Simulation summary

DFT-r2SCAN predicts that the point defect Cd(Pt) in fluorite-type PtAl2 (1 out of 16) (remark: doubtful) has a substitution energy of 3.21 eV.

DFT-r2SCAN gives P substituting for O in SrRu2O6 [P-31m] (1 in 18) a substitution energy of 1.86 eV.

PET-OMAD-S (machine-learned potential) predicts that Bi substituting for Se (site 3 of 5) in Pb2Sn4SSe5 [P1] (1 in 10) has a substitution energy of 1.55 eV.

SevenNet-l3i5 (machine-learned potential) gives Mg substituting for Li in LiTiIrSi [F-43m] (1 in 16) a substitution energy of 0.84 eV.

DFT-HSE06 predicts that the point defect Pb(Al) in Ga3AlP3As [#25] (1 out of 4) (remark: doubtful: it includes the strain energy of another functional's geometry) has a substitution energy of 2.88 eV.

vdW-DF-cx gives Ir substituting for V in D022 VAl3 [I4/mmm] (1 in 9) (remark: doubtful: it includes the strain energy of another functional's geometry) a substitution energy of -0.26 eV.

DFT-HSE06 predicts that the point defect S(P) in Ag2PO4 [#70] (1 out of 6) has a substitution energy of 1.83 eV.

optB88-vdW predicts that Zn substituting for Pd (site 2 of 3) in Hf4RhPd3 [Pm] (1 in 12) (remark: doubtful: it includes the strain energy of another functional's geometry) has a substitution energy of 1.29 eV.

SevenNet-l3i5 (machine-learned potential) predicts that the point defect Ti(V) in TaVGe [#189] (1 out of 9) has a substitution energy of -0.49 eV.

r2SCAN+D3(BJ) predicts that the point defect Cl(Se) (site 2 of 3) in InGa3TeSe3 [#156] (1 out of 12) has a substitution energy of 0.73 eV.

DFT-PBEsol predicts that the point defect Cl(Se) (next to 4 Cr) in MgCr5Se8 [#119] (1 out of 16) has a substitution energy of -0.23 eV.

MACE-MPA-0 (machine-learned potential) predicts that the point defect P(O) (3-fold site) in a sheet of PdSeO3 (1 out of 18) (remark: doubtful: it relaxed to a cell whose proportions differ from the given one's by over 8%) has a substitution energy of 0.94 eV.

DFT-r2SCAN predicts that the point defect Ni(As) in SrFe2NAs [#63] (1 out of 6) (remark: doubtful: the cells may be in different spin or electronic states, so their differences needn't come from the stated change) has a substitution energy of -2.70 eV.

DFT-r2SCAN gives the point defect H(N) in Zr3GaN [#63] (1 out of 6) a substitution energy of 3.94 eV.

DFT-PBEsol predicts that Mg substituting for Zn (site 1 of 4) in Cd3Zn4O7 [Cm] (1 in 12) has a substitution energy of -2.38 eV.

HSE06+D3(BJ) predicts that the point defect Cl(Se) (site 3 of 3) in TaPtSSe3 [#156] (1 out of 12) has a substitution energy of 0.58 eV.